compound, case, theory, remark, result
the reaction MoO2I2* + AlH2* → AlH2I* + MoO2I* on Mo(110), -, harmonic transition-state theory on r2SCAN+rVV10//rev-vdW-DF2, "the same calculation in rev-vdW-DF2 missed its lab check on barriers; no saddle, and the path may rise further", "log10 of the forward rate constant in s⁻¹ (200 °C, per site at unit coverages) -1.1; log10 of the forward rate constant in s⁻¹ (300 °C, per site at unit coverages) 1.2; log10 of the forward rate constant in s⁻¹ (400 °C, per site at unit coverages) 2.8"
"H-transfer step from adsorbed CCH2CHC to the Ru(0001) surface, CCH2CHC* → CCHCHC* + H*", -, harmonic transition-state theory on r2SCAN+rVV10//rev-vdW-DF2, the same calculation in rev-vdW-DF2 missed its lab check on barriers, "log10 of the forward rate constant in s⁻¹ (200 °C) 10.6; log10 of the forward rate constant in s⁻¹ (300 °C) 11.0; log10 of the forward rate constant in s⁻¹ (400 °C) 11.3; log10 of the backward rate constant in s⁻¹ (300 °C, per site at unit coverages) 5.8"
HF* → F* + H* on Rh(211), -, harmonic transition-state theory on r2SCAN+rVV10//rev-vdW-DF2, the same calculation in rev-vdW-DF2 missed its lab check on barriers; the slab's lower magnetic state isn't used, "log10 of the forward rate constant in s⁻¹ (200 °C) 10.3; log10 of the forward rate constant in s⁻¹ (300 °C) 10.7; log10 of the forward rate constant in s⁻¹ (400 °C) 10.9; log10 of the backward rate constant in s⁻¹ (300 °C, per site at unit coverages) 4.1; log10 of the reaction probability per collision from the gas (300 °C) -0.2"
surface reaction of acac ligands with adsorbed NH3 to adsorbed Hacac and NH2 on Ir(211), "Hacac: acetylacetone (enol), acac: acetylacetonate", harmonic transition-state theory on rev-vdW-DF2, "this method missed its lab check on barriers; the barrier may be too low, as DFT didn't follow the whole path", "log10 of the forward rate constant in s⁻¹ (200 °C, per site at unit coverages) 2.4; log10 of the forward rate constant in s⁻¹ (300 °C, per site at unit coverages) 4.2; log10 of the forward rate constant in s⁻¹ (400 °C, per site at unit coverages) 5.4; log10 of the backward rate constant in s⁻¹ (300 °C, per site at unit coverages) 5.2"
the reaction C2H6* → 2 CH3* on Si-terminated ZrSi2(021) (axes c < a < b), -, harmonic transition-state theory on r2SCAN+rVV10//rev-vdW-DF2, the same calculation in rev-vdW-DF2 missed its lab check on barriers, "log10 of the forward rate constant in s⁻¹ (200 °C) -8.6; log10 of the forward rate constant in s⁻¹ (300 °C) -4.9; log10 of the forward rate constant in s⁻¹ (400 °C) -2.3; log10 of the backward rate constant in s⁻¹ (300 °C, per site at unit coverages) -16.7; log10 of the reaction probability per collision from the gas (300 °C) -17.1"
"loss of one H atom from adsorbed CHCHCHC to the surface, forming CHCHCC* and H*, on Si-terminated CoSi2(111)", -, harmonic transition-state theory on optB88-vdW//rev-vdW-DF2, the same calculation in rev-vdW-DF2 missed its lab check on barriers, "log10 of the forward rate constant in s⁻¹ (200 °C) -1.6; log10 of the forward rate constant in s⁻¹ (300 °C) 1.1; log10 of the forward rate constant in s⁻¹ (400 °C) 2.9; log10 of the backward rate constant in s⁻¹ (300 °C, per site at unit coverages) 5.3"
dissociation of adsorbed BH2OC(CH3)(CHC(CH3)(O)) into acac* and BH2* on Cu(111), acac: acetylacetonate, harmonic transition-state theory on r2SCAN+rVV10//rev-vdW-DF2, the same calculation in rev-vdW-DF2 missed its lab check on barriers, "log10 of the forward rate constant in s⁻¹ (200 °C) 3.6; log10 of the forward rate constant in s⁻¹ (300 °C) 5.3; log10 of the forward rate constant in s⁻¹ (400 °C) 6.5; log10 of the backward rate constant in s⁻¹ (300 °C, per site at unit coverages) 9.7; log10 of the reaction probability per collision from the gas (300 °C) -6.4"
Al(C2H5)3Cl(ads) → Al(C2H5)2Cl(ads) + C2H5(ads) on Al3Ti(110) with Al termination, -, harmonic transition-state theory on RPBE//rev-vdW-DF2, "an earlier saddle may be higher; only an estimate, as no saddle converged; further bonds break past the saddle", "log10 of the forward rate constant in s⁻¹ (200 °C) 8.5; log10 of the forward rate constant in s⁻¹ (300 °C) 9.3; log10 of the forward rate constant in s⁻¹ (400 °C) 9.8; log10 of the backward rate constant in s⁻¹ (300 °C, per site at unit coverages) 7.2"
the reaction CF2CCHC(CF2)O* → CFCCHC(CF2)O* + F* on Al-terminated θ-CuAl2(001), -, harmonic transition-state theory on rev-vdW-DF2, this method missed its lab check on barriers, "log10 of the forward rate constant in s⁻¹ (200 °C) 11.1; log10 of the forward rate constant in s⁻¹ (300 °C) 11.4; log10 of the forward rate constant in s⁻¹ (400 °C) 11.5; log10 of the backward rate constant in s⁻¹ (300 °C, per site at unit coverages) -6.1"
bond scission in Ta(CH3)3Cl2* to give Ta(CH3)2Cl2* and CH3* on the N-terminated ε-TaN(10-11) slab, -, harmonic transition-state theory on RPBE//rev-vdW-DF2, it probably has a faster way to split; further bonds break past the saddle, "log10 of the forward rate constant in s⁻¹ (200 °C) 13.0; log10 of the forward rate constant in s⁻¹ (300 °C) 13.1; log10 of the forward rate constant in s⁻¹ (400 °C) 13.1; log10 of the backward rate constant in s⁻¹ (300 °C, per site at unit coverages) 3.7; log10 of the reaction probability per collision from the gas (300 °C) 0.0"